Computed values

r²SCAN+rVV10 shifted to the HSE06 gap predicts that orthorhombic H3PO3 [Pna21] has a photon energy at which the direct absorption coefficient reaches 1 μm⁻¹ of 9.10 eV, a calculated onset–gap separation (E_onset − E_gap) of 0.07 eV, a photon energy at which the direct absorption coefficient reaches 10 μm⁻¹ of 9.19 eV, an absorption coefficient at 589 nm from direct transitions of 0.00 per μm and a η_max of an ideal 0.5 μm thick solar cell (direct transitions only) of 0.0 %.
r²SCAN+rVV10 shifted to the HSE06 gap gives CsSrNbS4 [P21/m] a photon energy at which the direct absorption coefficient reaches 1 μm⁻¹ of 3.42 eV, a calculated onset–gap separation (E_onset − E_gap) of 0.31 eV, a photon energy at which the direct absorption coefficient reaches 10 μm⁻¹ of 3.55 eV, an absorption coefficient at 589 nm from direct transitions of 0.00 per μm and a η_max of an ideal 0.5 μm thick solar cell (direct transitions only) of 1.6 %.
r²SCAN+rVV10 shifted to the HSE06 gap predicts that monoclinic Rb2BiHBr6 [Cm] has a photon energy at which the direct absorption coefficient reaches 1 μm⁻¹ of 4.06 eV, a calculated onset–gap separation (E_onset − E_gap) of 0.16 eV, a photon energy at which the direct absorption coefficient reaches 10 μm⁻¹ of 4.12 eV, an absorption coefficient at 589 nm from direct transitions of 0.00 per μm and a η_max of an ideal 0.5 μm thick solar cell (direct transitions only) of 0.0 %.
r²SCAN shifted to the HSE06 gap gives AcP3N6 [Ibam] a photon energy at which the direct absorption coefficient reaches 1 μm⁻¹ of 3.94 eV, a calculated onset–gap separation (E_onset − E_gap) of 1.14 eV, a photon energy at which the direct absorption coefficient reaches 10 μm⁻¹ of 4.78 eV, an absorption coefficient at 589 nm from direct transitions of 0.00 per μm and a η_max of an ideal 0.5 μm thick solar cell (direct transitions only) of 1.2 %.
r²SCAN+U shifted to the HSE06 gap predicts that monoclinic CsNiNbO2F4 [C2] has a photon energy at which the direct absorption coefficient reaches 1 μm⁻¹ of 4.72 eV, a calculated onset–gap separation (E_onset − E_gap) of 0.18 eV, a photon energy at which the direct absorption coefficient reaches 10 μm⁻¹ of 5.28 eV, an absorption coefficient at 589 nm from direct transitions of 0.00 per μm and a η_max of an ideal 0.5 μm thick solar cell (direct transitions only) of 0.0 %.
r²SCAN+rVV10 shifted to the HSE06 gap gives orthorhombic Ac2NBr3 [Ibam] a photon energy at which the direct absorption coefficient reaches 1 μm⁻¹ of 4.52 eV, a calculated onset–gap separation (E_onset − E_gap) of 0.30 eV, a photon energy at which the direct absorption coefficient reaches 10 μm⁻¹ of 4.88 eV, an absorption coefficient at 589 nm from direct transitions of 0.00 per μm and a η_max of an ideal 0.5 μm thick solar cell (direct transitions only) of 0.0 %.
r²SCAN+rVV10 shifted to the HSE06 gap predicts that trigonal HfGeCl6 [P-31c] has a photon energy at which the direct absorption coefficient reaches 1 μm⁻¹ of 4.32 eV, a calculated onset–gap separation (E_onset − E_gap) of 0.03 eV, a photon energy at which the direct absorption coefficient reaches 10 μm⁻¹ of 4.33 eV, an absorption coefficient at 589 nm from direct transitions of 0.00 per μm and a η_max of an ideal 0.5 μm thick solar cell (direct transitions only) of 0.0 %.
r²SCAN+rVV10 shifted to the HSE06 gap predicts that orthorhombic BaSr2MgSe4 [Cmcm] has a photon energy at which the direct absorption coefficient reaches 1 μm⁻¹ of 3.22 eV, a calculated onset–gap separation (E_onset − E_gap) of 0.42 eV, a photon energy at which the direct absorption coefficient reaches 10 μm⁻¹ of 4.20 eV, an absorption coefficient at 589 nm from direct transitions of 0.00 per μm and a η_max of an ideal 0.5 μm thick solar cell (direct transitions only) of 2.7 %.
r²SCAN+rVV10 shifted to the HSE06 gap gives triclinic C7H8O9PbS [P-1] a photon energy at which the direct absorption coefficient reaches 1 μm⁻¹ of 4.34 eV, a calculated onset–gap separation (E_onset − E_gap) of 0.07 eV, a photon energy at which the direct absorption coefficient reaches 10 μm⁻¹ of 4.42 eV, an absorption coefficient at 589 nm from direct transitions of 0.00 per μm and a η_max of an ideal 0.5 μm thick solar cell (direct transitions only) of 0.0 %.
r²SCAN shifted to the HSE06 gap predicts that orthorhombic magnesium selenate [Pnma] has a photon energy at which the direct absorption coefficient reaches 1 μm⁻¹ of 6.24 eV, a calculated onset–gap separation (E_onset − E_gap) of 0.61 eV, a photon energy at which the direct absorption coefficient reaches 10 μm⁻¹ of 6.67 eV, an absorption coefficient at 589 nm from direct transitions of 0.00 per μm and a η_max of an ideal 0.5 μm thick solar cell (direct transitions only) of 0.0 %.
r²SCAN+rVV10 shifted to the HSE06 gap predicts that C6H11N7O4 [P-1] has a photon energy at which the direct absorption coefficient reaches 1 μm⁻¹ of 3.83 eV, a calculated onset–gap separation (E_onset − E_gap) of 0.12 eV, a photon energy at which the direct absorption coefficient reaches 10 μm⁻¹ of 4.33 eV, an absorption coefficient at 589 nm from direct transitions of 0.00 per μm and a η_max of an ideal 0.5 μm thick solar cell (direct transitions only) of 0.1 %.
r²SCAN+rVV10 shifted to the HSE06 gap gives CsKEu2I6 [Amm2] a photon energy at which the direct absorption coefficient reaches 1 μm⁻¹ of 3.41 eV, a calculated onset–gap separation (E_onset − E_gap) of 0.10 eV, a photon energy at which the direct absorption coefficient reaches 10 μm⁻¹ of 4.17 eV, an absorption coefficient at 589 nm from direct transitions of 0.00 per μm and a η_max of an ideal 0.5 μm thick solar cell (direct transitions only) of 1.7 %.
r²SCAN+U+rVV10 shifted to the HSE06 gap predicts that monoclinic BaFe2Cl8 [C2/c] has a photon energy at which the direct absorption coefficient reaches 1 μm⁻¹ of 3.73 eV, a calculated onset–gap separation (E_onset − E_gap) of 0.07 eV, a photon energy at which the direct absorption coefficient reaches 10 μm⁻¹ of 3.88 eV, an absorption coefficient at 589 nm from direct transitions of 0.00 per μm and a η_max of an ideal 0.5 μm thick solar cell (direct transitions only) of 0.5 %.
r²SCAN shifted to the HSE06 gap predicts that EuYF5 [C2/c] has a photon energy at which the direct absorption coefficient reaches 1 μm⁻¹ of 3.87 eV, a calculated onset–gap separation (E_onset − E_gap) of 0.22 eV, a photon energy at which the direct absorption coefficient reaches 10 μm⁻¹ of 4.27 eV, an absorption coefficient at 589 nm from direct transitions of 0.00 per μm and a η_max of an ideal 0.5 μm thick solar cell (direct transitions only) of 0.2 %.
r²SCAN+rVV10 shifted to the HSE06 gap gives orthorhombic LuSeBr [Pmmn] a photon energy at which the direct absorption coefficient reaches 1 μm⁻¹ of 4.00 eV, a calculated onset–gap separation (E_onset − E_gap) of 0.88 eV, a photon energy at which the direct absorption coefficient reaches 10 μm⁻¹ of 4.09 eV, an absorption coefficient at 589 nm from direct transitions of 0.00 per μm and a η_max of an ideal 0.5 μm thick solar cell (direct transitions only) of 0.1 %.
r²SCAN+rVV10 shifted to the HSE06 gap predicts that triclinic C13H16ClCuN3O3 [P-1] has a photon energy at which the direct absorption coefficient reaches 1 μm⁻¹ of 3.97 eV, a calculated onset–gap separation (E_onset − E_gap) of 0.85 eV, a photon energy at which the direct absorption coefficient reaches 10 μm⁻¹ of 4.70 eV, an absorption coefficient at 589 nm from direct transitions of 0.00 per μm and a η_max of an ideal 0.5 μm thick solar cell (direct transitions only) of 0.7 %.